ZnMg5O6 [P-3m1] was studied in PBEsol, where its lowest zone-center optical phonon frequency (negative if imaginary) equals 98.27 cm-1, its lattice thermal conductivity at 300 K, averaged over x, y and z equals 13.79 W/(m·K), its phonon thermal conductivity κ_ph in the plane normal to c at 300 K equals 16.70 W/(m·K), its c-axis lattice thermal conductivity at 300 K equals 7.979 W/(m·K) and its average κ_L at 300 K (isotopically pure) equals 14.54 W/(m·K).
Within PBEsol, Ir5Re [Cmmm] ((001)-plane biaxial strain: +3%) is found to have a lowest zone-center optical phonon frequency (negative if imaginary) of 79.33 cm-1.
chi-Co3W (uniaxial [0001] strain of -3%) was studied in PET-OMat-S (machine-learned potential), where its lowest zone-center optical phonon frequency (negative if imaginary) equals 107.5 cm-1.
Ti3SiC [Pm-3m] was studied in PET-OMat-S (machine-learned potential), where its lowest zone-center optical phonon frequency (negative if imaginary) equals 129.1 cm-1.
Within MACE-MPA-0+D3(BJ) (machine-learned potential), Bi6Ca4O13 [Amm2] (pressurized to 5 GPa) is found to have a lowest zone-center optical phonon frequency (negative if imaginary) of 57.86 cm-1.
AsSeCl [P2_1/m] was studied in rev-vdW-DF2, where its lowest zone-center optical phonon frequency (negative if imaginary) equals 66.32 cm-1.
Within CHGNet 0.3.0+D3(BJ) (machine-learned potential), LaIBr2 [Cmc2_1] (uniaxial [100] strain of +1%) (remark: doubtful: it relaxed to a cell whose proportions differ from the given one's by over 8%) is found to have a lowest zone-center optical phonon frequency (negative if imaginary) of 32.20 cm-1.
Within r²SCAN, BiTaLi2O6 [R3] (+1.5% (0001) biaxial strain, out-of-plane dimension fixed) is found to have a lowest zone-center optical phonon frequency (negative if imaginary) of 150.2 cm-1, an average electronic part of the relative permittivity of 5.397, a static refractive index n(0) averaged over directions of 2.323 and a birefringence n_∥ − n_⊥ relative to the optic axis of 0.077.
Within r²SCAN, NiGe (nickel monogermanide) [P6_3/mmc] is found to have a lowest zone-center optical phonon frequency (negative if imaginary) of 168.8 cm-1.
Within PET-OMat-S+D3(BJ) (machine-learned potential), Sb2S3 (diantimony trisulfide) [P2_1/c] (remark: doubtful: it relaxed to a cell whose proportions differ from the given one's by over 8%) is found to have a lowest zone-center optical phonon frequency (negative if imaginary) of 27.22 cm-1.
Within PET-MAD-S 1.6 (machine-learned potential), ZnCu2SiS2Te2 [C2] is found to have a lowest zone-center optical phonon frequency (negative if imaginary) of 71.25 cm-1.
SnSr3O4 [Amm2] was studied in vdW-DF2, where its lowest zone-center optical phonon frequency (negative if imaginary) equals -200.1 cm-1.